{"compound": "zinc-blende GaSb", "space_group": "F-43m", "system": "interstitial W", "method": "HSE06", "remark": "an unsure finite-size correction; a lower state may be missing; this method missed its lab check on levels", "zero-phonon line energy E_ZPL for capture of a hole by the defect with charge 0 [eV]": 0.54, "reorganization energy for hole capture by the q = 0 defect [eV]": 0.35, "avg. phonon energy (h⁺ capture at q = 0) [meV]": 9, "lower-bound estimate of the Huang–Rhys parameter S for hole trapping in charge state 0": 38.8, "classical NMP hole-capture barrier (initial charge state 0) [eV]": 0.02}